formula  symmetry  system  method  result  measured
GeSiC₂  P3m1  +3.6% biaxial strain in the (11-20) plane, other dimensions held  MACE-MPA-0 (machine-learned potential)  lowest zone-centre optic mode frequency (negative when imaginary) 191.4 1/cm  -
NaLiP₂Se₄  Cm  -  PET-OMat-S (machine-learned potential)  lowest zone-centre optic mode frequency (negative when imaginary) 17.42 1/cm  -
SnGeBi₂Te₅  Cm  -  PET-MAD-S 1.6 (machine-learned potential)  lowest zone-centre optic mode frequency (negative when imaginary) -95.30 1/cm  -
Mg₃Ag₂P₂S  P4/mmm  -  PET-OMAD-S (machine-learned potential)  lowest zone-centre optic mode frequency (negative when imaginary) 40.79 1/cm  -
Hf₂VO₆  P-3m1  -  PET-OMat-S (machine-learned potential)  lowest zone-centre optic mode frequency (negative when imaginary) 87.97 1/cm  -
beta-SiC  -  +3% biaxial strain in the (110) plane  DFT-PBEsol  lowest zone-centre optic mode frequency (negative when imaginary) 716.4 1/cm; average high-frequency dielectric constant 7.249; n_avg (long-wavelength limit, mean over directions) 2.692  unstrained SiC (3C, F-43m): electronic permittivity 6.38 (298 K); unstrained SiC (cubic, F-43m): refractive index 2.65 (at 589 nm)
AuPdSn2  P-3m1  -  DFT-PBE  lowest zone-centre optic mode frequency (negative when imaginary) 66.73 1/cm  -
cristobalite-type BPO₄  I-4  -  DFT (r2SCAN)  lowest zone-centre optic mode frequency (negative when imaginary) 237.3 1/cm  -
Ti₂O₃  R-3m  at 1.5 GPa  DFT-PBE  lowest zone-centre optic mode frequency (negative when imaginary) -103.8 1/cm  -
BaSrSbCl  P4/mmm  -  DFT-PBEsol  lowest zone-centre optic mode frequency (negative when imaginary) 18.21 1/cm  -
SiSn  C2/c  +1% biaxial strain in the (001) plane, other dimensions held  GFN1-xTB (tight binding)  lowest zone-centre optic mode frequency (negative when imaginary) 30.14 1/cm  -
Zn₂SSe  Pmn2₁  +0.8% biaxial strain in the (010) plane  DFT-PBEsol  lowest zone-centre optic mode frequency (negative when imaginary) 56.32 1/cm; average high-frequency dielectric constant 6.657; n_avg (long-wavelength limit, mean over directions) 2.580  -